DFT results

| crystal | symmetry | system | functional | remark | spin density integrated over the atom's Voronoi cell [electrons] |
|---|---|---|---|---|---|
| HfO2 (hafnium dioxide) | Pca21, #29 | O(i)-Si(Hf) complex, charge -1, spin 1/2, about C1 symmetry, nucleus: Hf with 8 O at 2.08 to 2.36 Å, 2.13 Å from the atom with the most spin | PBEsol on HSE06 geometries | this charge is never the stable one; the electron may be partly the host's own | -0.009 |